Computed values

Compound, Symmetry, System, Functional, Remark, Result, measured
NaZr4Te8, "R-3m, #166", -, DFT (r2SCAN), -, shear modulus 13 GPa; Young's modulus 33 GPa, -
AlSb (aluminium antimonide), -, -, G0W0 with spin-orbit coupling, -, calculated band gap 1.82 eV, "band gap = 1.58 eV (zincblende, 300 K)"
AgSbTe, "Pnma, #62", (100) surface plane, DFT (r2SCAN), -, work function 4.51 eV, -
Sr8RhZr7O24, "P-1, #2", -, r2SCAN0, the magnetic order is undecided, net magnetic moment 0.03 μB/atom, -
Ga5P3Te3, "Pmm2, #25", start: HSE06, G0W0@HSE06, -, least direct gap by G0W0 from HSE06 0.85 eV; excess of the least direct gap over the band gap by G0W0 from HSE06 0.13 eV, -
Cu2GeTeS2, Cc, -, "the study of doping limits (r2SCAN, against HSE06's band edges)", -, p-type doping limit above the valence-band top -0.40 eV; n-type doping limit below the conduction-band bottom -0.04 eV; higher doping limit -0.04 eV, -
Li2PbSiO4, "I-42m, #121", -, DFT (r2SCAN), -, calculated band gap 3.79 eV, -
zircon lutetium vanadate, -, -, DFT (r2SCAN), -, depth of the self-trapped electron's level 1.09 eV; electron self-trapping energy 0.24 eV, -
Li3NiSb4O12, "P1, #1", -, DFT (r2SCAN), the magnetic order is undecided, largest atomic moment 1.62 μB; magnetisation 0.00 T; size of the spin polarisation at Fermi level 0.00 %; lead of parallel spins over the best other order 0.0 meV per magnetic atom, -
Zr2PbN, "P6_3/mmc, #194", -, DFT (r2SCAN), -, density 9.36 g/cm³; energy above competing phases 44 meV/atom; cohesive energy 5.84 eV/atom; states at Fermi level 0.46 per eV per atom, -
BaLaCuO2(BO3), P4bm, (201) surface, DFT (r2SCAN), may be polar, surface energy 1.05 J/m2, -
CuPdS2, "C2/m, #12", -, hybrid DFT (HSE06), -, calculated band gap 0.48 eV, -
Pr3BiO6, "R-3, #148", (11-23) surface plane, DFT (r2SCAN), -, surface energy 0.88 J/m2, -
Zr6N, "P-31m, #162", (2-1-12) surface plane, r2SCAN+rVV10, -, surface energy 2.13 J/m2, -
orthorhombic zirconium(IV) molybdate, -, -, hybrid DFT (HSE06), -, net magnetic moment 0.00 μB/atom, -
MgPd3Ga2, P-3m1, -, DFT (r2SCAN), -, net magnetic moment 0.00 μB/atom, -